Computed values

- α-cristobalite SiO₂(101) with 4.9 single Si-OH groups per nm², reaction O-SiCl3* + H2O + H2O → O-SiCl2(OH)* + HCl + H2O (co-reactant's ligand exchange; following O-H* + SiCl4 → O-SiCl3* + HCl; the grafted Si is bonded to one O of the surface), 1.63 nm² surface cell: HSE06-D3(BJ)//r²SCAN+rVV10 (remark: r2SCAN+rVV10 missed its lab check on barriers; a higher saddle may lie on the way) activation barrier from the adsorbed state 0.67 eV, apparent activation energy (TS relative to the separated reactants) -0.80 eV, reverse reaction barrier measured from an intermediate 0.49 eV, overall kinetic barrier for reaction and desorption (largest cumulative climb between any state and a later one) 1.41 eV
- otherwise H-covered Si(001)-2×1 with unrebonded SB steps, reaction Si2H5* + H* → SiH2* + SiH4(g) (elimination from an adsorbed fragment; the group's SiH3 leaves with the other site's H) at two neighbouring atoms of a step's edge (Si-Si2H5 and Si-H), 4.73 nm² cell: RPBE//r²SCAN+rVV10 (remark: not checked against measurements) forward activation energy 2.60 eV, reverse activation energy from the adsorbed products 0.29 eV